Calculated properties

1. Mo2OF8 [C2/m]: r2SCAN+U+rVV10 hydrostatic pressure coefficient of the energy gap 0.6 meV/GPa, calculated change in band gap per unit volumetric strain -0.01 eV, calculated slope of the minimum direct gap vs. ln(V/V_0) -0.07 eV, log-log slope of magnetic moment versus volume 0.03, bulk modulus B 14.6 GPa
2. orthorhombic AgTeO2(NO3) [Pbcn, No. 60]: r²SCAN hydrostatic pressure coefficient of the energy gap -0.5 meV/GPa, calculated change in band gap per unit volumetric strain 0.02 eV, calculated slope of the minimum direct gap vs. ln(V/V_0) -0.22 eV, bulk modulus B 48.1 GPa
3. tetragonal Cu2InAlS4 [I-42m, No. 121]: r²SCAN hydrostatic pressure coefficient of the energy gap 50.4 meV/GPa, calculated change in band gap per unit volumetric strain -4.11 eV, calculated slope of the minimum direct gap vs. ln(V/V_0) -4.11 eV, bulk modulus B 81.5 GPa
4. monoclinic BaScSe3 [C2/m, No. 12]: r2SCAN+rVV10 hydrostatic pressure coefficient of the energy gap -35.1 meV/GPa, calculated change in band gap per unit volumetric strain 1.21 eV, calculated slope of the minimum direct gap vs. ln(V/V_0) 0.68 eV, bulk modulus B 34.5 GPa